DFT results

Calculations on CF$_{4}$ phase II (at 1.5 GPa) with r2SCAN+D3(BJ) yield a theoretical E$_{g}$ of 10.79 eV.
With r2SCAN, we obtain for InCuGeS3 (Ama2) a theoretical E$_{g}$ of 0.99 eV.